Calculated properties

ZrO2 (P21/c), H migration by the interstitial mechanism, monoclinic, charge -1 / r2SCAN / migration barrier (within the (1 0 0) plane) 1.49 eV / upper bound on the migration barrier (in all three dimensions) 2.06 eV
zincblende SeZn, H$_{i}$ migration, 1- charge state / CCSD(T) embedded in RPA+ (remark: this method missed its lab check) / migration barrier (in all three dimensions) 1.09 eV